DFT results

bare rutile TiO2(110), ordered monolayer of the thiol C6H6S (R-SH → RS* + H*, R = phenyl, H* on a surface anion), 5.23 molecules per nm², 2 per cell / rev-vdW-DF2 (remark: this kind of calculation missed its lab check; sensitive to the slab's thickness; not every molecule is bonded to the surface; protons moved, so the layer isn't quite the equation's product) / monolayer thickness (top atom of the uncoated surface to top atom of the molecules, excluding H): 5.6 angstrom
pristine Rh(111), ordered monolayer of the sulfonic acid C8H18O3S (R-SO3H → RSO3* + ½ H2, R = octyl), 4.02 molecules per nm², 1 per cell / rev-vdW-DF2 (remark: this kind of calculation missed its lab check) / monolayer thickness (top atom of the uncoated surface to top atom of the molecules, excluding H): 10.5 angstrom
bare Ni(111), ordered monolayer of the alkyne C8H6 (R-C≡CH → RCC* + ½ H2, R = phenyl), 3.85 molecules per nm², 2 per cell / rev-vdW-DF2 (remark: this kind of calculation missed its lab check) / monolayer thickness (top atom of the uncoated surface to top atom of the molecules, excluding H): 5.5 angstrom
clean ZrN(100), ordered monolayer of the carboxylic acid C11H5F17O2 (R-COOH → RCOO* + ½ H2, R = 1H,1H,2H,2H-perfluorodecyl), 3.82 molecules per nm², 2 per cell / rev-vdW-DF2 (remark: this kind of calculation missed its lab check) / monolayer thickness (top atom of the uncoated surface to top atom of the molecules, excluding H): 15.8 angstrom
bare rutile SnO2(110), ordered monolayer of the carboxylic acid C7HF5O2 (R-COOH → RCOO* + H*, R = pentafluorophenyl, H* on a surface anion), 2.33 molecules per nm², 1 per cell / rev-vdW-DF2 (remark: this kind of calculation missed its lab check; sensitive to the slab's thickness) / monolayer thickness (top atom of the uncoated surface to top atom of the molecules, excluding H): 6.8 angstrom
bare RuAl(110), ordered monolayer of the alcohol C12H26O (R-OH → RO* + ½ H2, R = dodecyl), 5.32 molecules per nm², 2 per cell / rev-vdW-DF2 (remark: this kind of calculation missed its lab check; r2SCAN+rVV10's magnetism here may be an artefact) / monolayer thickness (top atom of the uncoated surface to top atom of the molecules, excluding H): 15.3 angstrom
hydroxylated α-Al2O3(0001), with 15.3 bridging OH per nm², ordered monolayer of the aminosilane C15H33NSi (O-H* + R-SiMe2(NMe2) → O-SiMe2R* + HNMe2, R = undec-10-enyl), 2.04 molecules per nm², 2 per cell / rev-vdW-DF2 (remark: this kind of calculation missed its lab check) / monolayer thickness (top atom of the uncoated surface to top atom of the molecules, excluding H): 8.4 angstrom
bare β-Ga2O3(010), ordered monolayer of the thiol C12H26S (R-SH → RS* + H*, R = dodecyl, H* on a surface anion), 4.37 molecules per nm², 3 per cell / rev-vdW-DF2 (remark: this kind of calculation missed its lab check; includes a rearrangement of the surface) / monolayer thickness (top atom of the uncoated surface to top atom of the molecules, excluding H): 13.8 angstrom
H–Si(111) (one H on each surface Si), ordered monolayer of the alkene C8H7F9 (Si-H* + R-CH=CH2 → Si-CH2CH2R*, R = 1H,1H,2H,2H-perfluorohexyl), 3.13 molecules per nm², 2 per cell / rev-vdW-DF2 (remark: this kind of calculation missed its lab check) / monolayer thickness (top atom of the uncoated surface to top atom of the molecules, excluding H): 9.2 angstrom
clean h-La2O3(0001) surface, ordered monolayer of the phosphonic acid C12H27O3P (R-PO(OH)2 → RPO3H* + H*, R = dodecyl, H* on a surface anion), 4.99 molecules per nm², 2 per cell / rev-vdW-DF2 (remark: this kind of calculation missed its lab check; protons moved, so the layer isn't quite the equation's product; includes a rearrangement of the surface) / monolayer thickness (top atom of the uncoated surface to top atom of the molecules, excluding H): 17.4 angstrom
pristine Ti(0001), ordered monolayer of the thiol C10H5F17S (R-SH → RS* + ½ H2, R = 1H,1H,2H,2H-perfluorodecyl), 2.69 molecules per nm², 1 per cell / rev-vdW-DF2 (remark: this kind of calculation missed its lab check; r2SCAN+rVV10's magnetism here may be an artefact; without spin, though the layer may be magnetic) / monolayer thickness (top atom of the uncoated surface to top atom of the molecules, excluding H): 11.6 angstrom
ZrO2(001) (monoclinic, clean surface), ordered monolayer of the carboxylic acid C7H6O2 (R-COOH → RCOO* + H*, R = phenyl, H* on a surface anion), 3.73 molecules per nm², 1 per cell / rev-vdW-DF2 (remark: this kind of calculation missed its lab check; includes a rearrangement of the surface) / monolayer thickness (top atom of the uncoated surface to top atom of the molecules, excluding H): 4.8 angstrom
bare wurtzite ZnO(10-10), ordered monolayer of the thiol C11H25NS (R-SH → RS* + H*, R = 11-aminoundecyl, H* on a surface anion), 3.98 molecules per nm², 2 per cell / rev-vdW-DF2 (remark: this kind of calculation missed its lab check) / monolayer thickness (top atom of the uncoated surface to top atom of the molecules, excluding H): 12.6 angstrom
bare Cu2O(111), ordered monolayer of the carboxylic acid C12H25NO2 (R-COOH → RCOO* + H*, R = 11-aminoundecyl, H* on a surface anion), 3.23 molecules per nm², 1 per cell / rev-vdW-DF2 (remark: this kind of calculation missed its lab check; a non-stoichiometric surface may be more stable; protons moved, so the layer isn't quite the equation's product; includes a rearrangement of the surface) / monolayer thickness (top atom of the uncoated surface to top atom of the molecules, excluding H): 11.3 angstrom
pristine Al(111), ordered monolayer of the alcohol C10H5F17O (R-OH → RO* + ½ H2, R = 1H,1H,2H,2H-perfluorodecyl), 2.42 molecules per nm², 1 per cell / rev-vdW-DF2 (remark: this kind of calculation missed its lab check) / monolayer thickness (top atom of the uncoated surface to top atom of the molecules, excluding H): 10.5 angstrom
pristine Ta(110), ordered monolayer of the carboxylic acid C12H25NO2 (R-COOH → RCOO* + ½ H2, R = 11-aminoundecyl), 5.21 molecules per nm², 2 per cell / rev-vdW-DF2 (remark: this kind of calculation missed its lab check; a carboxylate has bent over, and binds through its carbon too) / monolayer thickness (top atom of the uncoated surface to top atom of the molecules, excluding H): 17.0 angstrom
bare TiN(100), ordered monolayer of the carboxylic acid C12H24O3 (R-COOH → RCOO* + ½ H2, R = 11-hydroxyundecyl), 3.74 molecules per nm², 1 per cell / rev-vdW-DF2 (remark: this kind of calculation missed its lab check) / monolayer thickness (top atom of the uncoated surface to top atom of the molecules, excluding H): 12.3 angstrom
pristine Co(0001), ordered monolayer of the phosphonic acid C12H11O3P (R-PO(OH)2 → RPO3H* + ½ H2, R = biphenyl-4-yl), 3.81 molecules per nm², 2 per cell / rev-vdW-DF2 (remark: this kind of calculation missed its lab check) / monolayer thickness (top atom of the uncoated surface to top atom of the molecules, excluding H): 11.2 angstrom
pristine Nb(110), ordered monolayer of the thiol C8H18S (R-SH → RS* + ½ H2, R = octyl), 3.72 molecules per nm², 2 per cell / rev-vdW-DF2 (remark: this kind of calculation missed its lab check) / monolayer thickness (top atom of the uncoated surface to top atom of the molecules, excluding H): 9.3 angstrom
m-HfO2(-111) (hydroxylated, terminal OH 2.3/nm², bridging OH 2.3/nm²), ordered monolayer of the aminosilane C22H49NSi (O-H* + R-SiMe2(NMe2) → O-SiMe2R* + HNMe2, R = octadecyl), 2.29 molecules per nm², 1 per cell / rev-vdW-DF2 (remark: this kind of calculation missed its lab check) / monolayer thickness (top atom of the uncoated surface to top atom of the molecules, excluding H): 11.3 angstrom
clean GaN(10-10), ordered monolayer of the alcohol C4H10O (R-OH → RO* + H*, R = butyl, H* on a surface anion), 2.43 molecules per nm², 2 per cell / rev-vdW-DF2 (remark: this kind of calculation missed its lab check) / monolayer thickness (top atom of the uncoated surface to top atom of the molecules, excluding H): 3.1 angstrom
bare rutile GeO2(110), ordered monolayer of the carboxylic acid C11H5F17O2 (R-COOH → RCOO* + H*, R = 1H,1H,2H,2H-perfluorodecyl, H* on a surface anion), 3.74 molecules per nm², 2 per cell / rev-vdW-DF2 (remark: this kind of calculation missed its lab check; sensitive to the slab's thickness) / monolayer thickness (top atom of the uncoated surface to top atom of the molecules, excluding H): 14.8 angstrom
pristine Ru(10-10), ordered monolayer of the amine C4H11N (R-NH2 → RNH2*, R = butyl), 4.36 molecules per nm², 1 per cell / rev-vdW-DF2 (remark: this kind of calculation missed its lab check) / monolayer thickness (top atom of the uncoated surface to top atom of the molecules, excluding H): 5.5 angstrom
pristine Mo(110), ordered monolayer of the alcohol C10H5F17O (R-OH → RO* + ½ H2, R = 1H,1H,2H,2H-perfluorodecyl), 3.58 molecules per nm², 1 per cell / rev-vdW-DF2 (remark: this kind of calculation missed its lab check) / monolayer thickness (top atom of the uncoated surface to top atom of the molecules, excluding H): 14.0 angstrom
pristine Cu(100), ordered monolayer of the alcohol C12H26O (R-OH → RO* + ½ H2, R = dodecyl), 3.94 molecules per nm², 1 per cell / rev-vdW-DF2 (remark: this kind of calculation missed its lab check) / monolayer thickness (top atom of the uncoated surface to top atom of the molecules, excluding H): 11.8 angstrom
pristine Ag(111), ordered monolayer of the sulfonic acid C4H10O3S (R-SO3H → RSO3* + ½ H2, R = butyl), 3.47 molecules per nm², 1 per cell / rev-vdW-DF2 (remark: this kind of calculation missed its lab check) / monolayer thickness (top atom of the uncoated surface to top atom of the molecules, excluding H): 5.0 angstrom
4H-SiC(0001), with one OH on each top Si atom, ordered monolayer of the aminosilane C10H12F5NSi (O-H* + R-SiMe2(NMe2) → O-SiMe2R* + HNMe2, R = pentafluorophenyl), 2.04 molecules per nm², 1 per cell / rev-vdW-DF2 (remark: this kind of calculation missed its lab check; on the hexagonally stacked one of this polytype's two terraces) / monolayer thickness (top atom of the uncoated surface to top atom of the molecules, excluding H): 5.2 angstrom
bare AlN(10-10), ordered monolayer of the amine C6H7N (R-NH2 → RNH2*, R = phenyl), 4.32 molecules per nm², 2 per cell / rev-vdW-DF2 (remark: this kind of calculation missed its lab check; protons moved, so the layer isn't quite the equation's product) / monolayer thickness (top atom of the uncoated surface to top atom of the molecules, excluding H): 5.1 angstrom